First-principles data

BeCdSiO4 [I-4, No. 82]; DFT-r2SCAN; formation enthalpy: -2.57 eV/atom
HfSnGe2O8 [C2/m, No. 12]; DFT-PBEsol; formation enthalpy: -2.18 eV/atom
Ta2PdNi3Al2 [P3m1, No. 156]; r2SCAN+rVV10 (remark: doubtful: it includes the strain energy of another functional's geometry); formation enthalpy: -0.46 eV/atom
SrTlAlSe4 [P4/nbm, No. 125]; DFT-HSE06; formation enthalpy: -1.14 eV/atom
YIrGe2 [Cmcm]; DFT-PBEsol; formation enthalpy: -0.77 eV/atom
In2Al5As4P3 [R3m, No. 160]; DFT-HSE06 (remark: doubtful: it includes the strain energy of another functional's geometry); formation enthalpy: -0.55 eV/atom
Co3Ni5 [P4/mmm, No. 123]; DFT-HSE06 (remark: doubtful: it includes the strain energy of another functional's geometry); formation enthalpy: -0.07 eV/atom
Sc2Hf3Fe [P6_3/mmc, No. 194]; DFT-PBEsol; formation enthalpy: 0.05 eV/atom
Sn3Ge5Si6 [Cm, No. 8]; SG4 (remark: doubtful: it includes the strain energy of another functional's geometry); formation enthalpy: 0.08 eV/atom
TaPtSSe3 [P3m1]; DFT (LDA); formation enthalpy: -0.64 eV/atom
Zr4V2Ge5 [Ibam, No. 72]; DFT-r2SCAN; formation enthalpy: -0.75 eV/atom
ScTiFe2 [P4/mmm]; optB86b-vdW (remark: doubtful: it includes the strain energy of another functional's geometry); formation enthalpy: -0.31 eV/atom
CaYSeS [R3m, No. 160]; BEEF-vdW; formation enthalpy: -2.01 eV/atom
HfZn3AlGa2 [C2/c]; DFT-PBEsol; formation enthalpy: -0.18 eV/atom
Sn3STe5 [P3m1, No. 156]; rev-vdW-DF2; formation enthalpy: -0.15 eV/atom
MgPbMn2Te4 [R3m, No. 160]; DFT (LDA) (remark: not the ground state; doubtful: it includes the strain energy of another functional's geometry); formation enthalpy: 0.05 eV/atom